DFT results

* orthorhombic Hf₂WTiO₈ in Imm2: PBEsol lowest optical phonon at the zone centre (negative if imaginary) 71.38 cm⁻¹
* Pt4Cu5Al in P-1: PBEsol lowest optical phonon at the zone centre (negative if imaginary) 72.32 cm⁻¹